Calculated properties

compound & case & method & remark & result \\
\hline
SiH$_2$Br* → SiH$_2$* + Br* on the Si-terminated tetragonal MoSi$_2$(112) surface & - & rev-vdW-DF2 & - & d$_{TS}$(Si-Br), breaking bond 2.58 Å; magnitude of the TS imaginary frequency with the slab atoms held fixed 42 1/cm; net Bader charge of the adsorbate at the transition state -0.29 e; zero-point energy correction to the forward activation energy -0.02 eV \\
SiBr$_2$Cl$_2$* → SiBrCl$_2$* + Br* on the Si-terminated TaSi$_2$(10$\bar{1}$2) surface & - & rev-vdW-DF2 & - & d$_{TS}$(Si-Br), breaking bond 2.36 Å; magnitude of the TS imaginary frequency with the slab atoms held fixed 85 1/cm; net Bader charge of the adsorbate at the transition state -0.21 e; zero-point energy correction to the forward activation energy -0.02 eV \\
the reaction SiH2Br* → SiH2* + Br* on Si-terminated tetragonal WSi2(112) & - & rev-vdW-DF2 & - & d$_{TS}$(Si-Br), breaking bond 2.56 Å; magnitude of the TS imaginary frequency with the slab atoms held fixed 42 1/cm; net Bader charge of the adsorbate at the transition state -0.28 e; zero-point energy correction to the forward activation energy -0.02 eV \\
SiBr$_2$I* dissociation into SiBrI* and Br* on the Si-terminated C49-TiSi$_2$(021) surface (a < c < b) & - & rev-vdW-DF2 & the surface itself rearranges; the barrier may be far too high, as the path may not begin at the reactant's lowest pose & d$_{TS}$(Si-Br), breaking bond 3.10 Å; magnitude of the TS imaginary frequency with the slab atoms held fixed 105 1/cm; net Bader charge of the adsorbate at the transition state -0.73 e; zero-point energy correction to the forward activation energy -0.01 eV \\
SiBr$_2$Cl$_2$* → SiBrCl$_2$* + Br* on the Si-terminated Mo$_5$Si$_3$(110) surface & - & rev-vdW-DF2 & DFT didn't follow the whole path & d$_{TS}$(Si-Br), breaking bond 2.68 Å; magnitude of the TS imaginary frequency with the slab atoms held fixed 48 1/cm; net Bader charge of the adsorbate at the transition state -0.37 e; zero-point energy correction to the forward activation energy -0.03 eV \\
SiBr_ads + H_ads -> HBr_ads + Si_ads on NbSi$_2$(10$\bar{1}$2) (Si-terminated) & - & rev-vdW-DF2 & the saddle has no imaginary mode on a rigid slab & d$_{TS}$(Si-Br), breaking bond 3.11 Å; Br-H bond length in the transition state (forming bond) 1.50 Å; net Bader charge of the adsorbate at the transition state -0.35 e; zero-point energy correction to the forward activation energy -0.04 eV \\
breaking of the Br–Si bond of surface-bound SiBr, giving Br* and Si*, on Mo(110) predosed to 14.3 Si per nm² & periodic surface cell of 1.12 square nanometres & rev-vdW-DF2 & the surface itself rearranges; a lower path, on which other bonds change too, may exist & d$_{TS}$(Si-Br), breaking bond 2.78 Å; magnitude of the TS imaginary frequency with the slab atoms held fixed 60 1/cm; net Bader charge of the adsorbate at the transition state -0.50 e; zero-point energy correction to the forward activation energy -0.02 eV \\
the reaction SiH2Br* → SiH2* + Br* on Si-terminated TiSi(210) (axes b < c < a) & - & rev-vdW-DF2 & - & d$_{TS}$(Si-Br), breaking bond 2.74 Å; magnitude of the TS imaginary frequency with the slab atoms held fixed 57 1/cm; net Bader charge of the adsorbate at the transition state -0.71 e; zero-point energy correction to the forward activation energy -0.01 eV \\
SiBr$_3$* → SiBr$_2$* + Br* on the Si-terminated Mo$_3$Si(110) surface & - & rev-vdW-DF2 & - & d$_{TS}$(Si-Br), breaking bond 3.12 Å; magnitude of the TS imaginary frequency with the slab atoms held fixed 74 1/cm; net Bader charge of the adsorbate at the transition state -0.58 e; zero-point energy correction to the forward activation energy -0.01 eV \\
dissociation of adsorbed SiBr$_2$CH$_3$ into adsorbed SiBrCH$_3$ and Br on W(110) & - & rev-vdW-DF2 & further bonds break past the saddle & d$_{TS}$(Si-Br), breaking bond 2.69 Å; magnitude of the TS imaginary frequency with the slab atoms held fixed 39 1/cm; net Bader charge of the adsorbate at the transition state -0.60 e; zero-point energy correction to the forward activation energy -0.07 eV \\